DFT results

1. a-InGaZnO₄ (low density, 5.53 g/cc), O atom (bonded to 1 In, 1 Ga and 2 Zn; to 1 In, 1 Ga and 1 Zn without the defect; 3.32 Å from the defect) at interstitial H (charge -1; as a hydroxyl; nearest metals Zn at 2.4 Å, Ga at 2.4 Å, Ga at 2.5 Å, Ga at 2.6 Å and In at 2.7 Å): DFT (r2SCAN) (remark: such values missed their lab check; a learned potential made the glass; metals trap two of the electrons, and in HSE06 such forms are almost never as stable as charge +1; includes a lasting rearrangement of the glass) NQCC C_Q for ¹⁷O -2.67 MHz, η (EFG) 0.41